DFT results

Formula & Space group & Case & Method & AMSET input static dielectric constant ε$_0$ & Effective polar optical phonon energy ħω_po [meV] \\
\hline
InLiPdZr & F-43m, cubic & temperature: 600, bands: hse06, carriers: holes, doping: 19 & phonons at Γ and the response to a field (r2SCAN) & 27.8 & 26 \\
Mg$_3$Sb$_2$ & P2$_1$3, cubic & temperature: 300, bands: hse06, carriers: electrons, doping: 19 & phonons at Γ and the response to a field (r2SCAN+rVV10) & 14.9 & 30 \\
Ag2CdP8 & P21/c & temperature: 300, bands: hse06, carriers: holes, doping: 19 & phonons at Γ and the response to a field (r2SCAN+rVV10) & 16.5 & 10 \\
ordered Mg$_{0.75}$Cd$_{0.25}$Sb$_2$ & P1, triclinic & - & phonons at Γ and the response to a field (r2SCAN+rVV10) & 11.0 & 21 \\
AsAu$_2$SbTe$_2$ & Cc, monoclinic & temperature: 600, bands: hse06, carriers: holes, doping: 19 & phonons at Γ and the response to a field (r2SCAN+rVV10) & 38.6 & 13 \\
ordered ZnTe$_{0.8}$S$_{0.2}$ & Imm2, orthorhombic & - & phonons at Γ and the response to a field (r2SCAN+rVV10) & 10.3 & 29 \\
Bi$_4$Pb$_7$Te$_{13}$ & P-1, triclinic & temperature: 600, carriers: electrons, doping: 19 & phonons at Γ and the response to a field (r2SCAN+rVV10) & 144.8 & 14 \\
CdSb2Br2 & R-3m & temperature: 900, bands: hse06, carriers: electrons, doping: 19 & phonons at Γ and the response to a field (r2SCAN+D4) & 9.3 & 17 \\
Cs$_2$Cu$_7$Nb$_3$Te$_{12}$ & Imm2, orthorhombic & temperature: 300, bands: hse06, carriers: electrons, doping: 19 & phonons at Γ and the response to a field (r2SCAN) & 9.0 & 8 \\
AgInS2 & P-4m2 & temperature: 600, bands: hse06, carriers: holes, doping: 19 & phonons at Γ and the response to a field (r2SCAN+rVV10) & 9.7 & 34 \\
Mo$_3$Sb$_5$Te$_2$ & I4/mmm, tetragonal & temperature: 600, bands: hse06, carriers: holes, doping: 19 & phonons at Γ and the response to a field (r2SCAN+rVV10) & 33.0 & 29 \\
C$_3$Lu$_3$Y & R3c, rhombohedral & temperature: 600, bands: hse06, carriers: holes, doping: 19 & phonons at Γ and the response to a field (r2SCAN) & 60.2 & 40 \\